Compound	Symmetry	System	Method	Remark	Result
ordered Hf0.5Ti0.5Si2	F222	(110) facet, t_film = 8.4 Å	DFT (PBEsol)	-	average nearest-neighbor distance 2.534 Å; slab thickness d between the centres of the outermost atoms 7.546 Å; closest atom–atom distance 2.468 Å
BeZn3Se4	R3m	(11-20) surface, 7.8 Å film	r2SCAN+rVV10	-	conduction band minimum below the vacuum level 3.32 eV
Nb5Si3	Fmmm	Ti substituting for Si (10-fold site), 1 in 12	HSE06 hybrid DFT	-	ΔE_sub 3.05 eV
Nb2SrKO6	Cmmm	-	r2SCAN meta-GGA	-	length of lattice vector a 8.032 Å; cell length b 8.037 Å; c-axis length 4.012 Å
CaSrZnBi2	Cmc21	-	PBEsol+D3(BJ)	doubtful: it includes the strain energy of another functional's geometry	ΔEf -0.63 eV atom⁻¹
Bi2Sc4O	I4/mmm	(100) facet, t_film = 10.7 Å	HISS	-	computed energy band gap 0.00 eV
ordered Mg0.5Cd0.25Zn0.25O	Pm	point defect V_O⁰ (site 1 of 8), 64-atom supercell	HSE06 hybrid DFT	-	avg. 1NN radial relaxation around the defect (+ outward, − inward) -0.143 Å; max. displacement of host atoms 0.368 Å
Co4CaAs2	P42/mnm	(100) facet, t_film = 14.4 Å	HSE06 hybrid DFT	-	computed energy band gap 0.00 eV
AlCr2C	R3m	(11-20) facet, t_film = 5.6 Å	HISS	-	electronic DOS in a window of about ±0.2 eV centered on the Fermi energy 0.131 states/eV per atom; electron spin polarization in an energy window around EF -39.08 %; max. atomic spin moment ms 2.843 Bohr magnetons
Sr5Au2Ga	Fmmm	Cd substituting for Ga, 1 in 4	DFT (PBEsol)	-	ΔE_sub 0.03 eV
SnIn2Ti5	I4/mmm	-	SevenNet-0 (machine-learned potential)	-	VRH shear modulus G 20.42 GPa; Young's modulus (Voigt–Reuss–Hill average) 57.27 GPa; second-order elastic constant C11 113.5 GPa; second-order elastic constant C12 88.04 GPa; second-order elastic constant C13 87.44 GPa; second-order elastic constant C33 128.5 GPa
In7Te10	R32	point defect Ti_In (site 1 of 3), on 1 of 14 sublattice sites	HSE06 hybrid DFT	doubtful: it includes the strain energy of another functional's geometry	ΔE_sub 0.48 eV
InAgCa2	Fm-3m	point defect Ag_In⁰, 32-atom supercell	DFT-LDA	-	electronic DOS in a window of about ±0.4 eV centered on the Fermi energy 0.652 states/eV per atom
SrZnSi	P63/mmc	(11-20) surface, 8.5 Å film	r2SCAN+D3(BJ)	-	ionization energy 3.59 eV
Co2B	I4/mcm	point defect Zr_Co, on 1 of 16 sublattice sites	r2SCAN meta-GGA	-	electronic DOS in a window of about ±0.4 eV centered on the Fermi energy 0.638 states/eV per atom; electron spin polarization in an energy window around EF -50.53 %; total magnetization of the cell 17.02 Bohr magnetons; max. atomic spin moment ms 1.637 Bohr magnetons
ordered AlAs0.4Sb0.6	Cm	-	DFT (PBEsol)	-	longitudinal acoustic velocity (polycrystalline average) 5.027 km s⁻¹; polycrystalline transverse sound velocity 2.817 km s⁻¹; Debye temperature from elastic wave velocities 313.2 K